rev-vdW-DF2 predicts that In6TeSeF14 in Cm, monoclinic has a mixing energy relative to In3SeF7 and In3TeF7 in the P3m1 structure of 0.701 meV atom⁻¹.